DFT results

[r2SCAN] (311)-oriented Al2H7Li surface (C2/c, #15): surface energy = 0.54 J/m²
[r²SCAN+rVV10] (102)-oriented As2Be2Mn2Te10Zn9 surface (P42/nmc, #137) (remark: may be polar): surface energy = 0.60 J/m²